Calculated properties

formula  space group  case  functional  result  expt.
monoclinic Ge9Si5  Cm, monoclinic  -  DD-RSH-CAM  computed width of the largest electronic gap close to EF 0.910 eV; computed electronic gap between occupied and empty levels 0.910 eV  -
chalcopyrite AgAlTe2  -  Re_Ag center, 1 of 8 replaced  HSE06 hybrid DFT  computed width of the largest electronic gap close to EF 0.715 eV; computed electronic gap between occupied and empty levels 0.715 eV; total spin magnetic moment of the cell 2 μB; largest on-site spin moment 1.287 μB  undoped AgAlTe2 (chalcopyrite, I-42d): band gap = 2.2 eV